Calculated properties

With HSE06 on r2SCAN geometries, we obtain for a Ga atom (bonded to 4 O; 3.27 Å from the defect) at interstitial H (charge -1; as a hydroxyl; nearest metals Zn at 2.4 Å, In at 2.6 Å, In at 2.6 Å, Zn at 2.8 Å and In at 3.2 Å) in amorphous InGaZnO4 (a-InGaZnO4) (remark: such values missed their lab check; a learned potential made the glass; it may ionize in a larger cell; metals trap two of the electrons, and in HSE06 such forms are almost never as stable as charge +1; includes a lasting rearrangement of the glass) a C_Q(⁷¹Ga) of 15.8 MHz.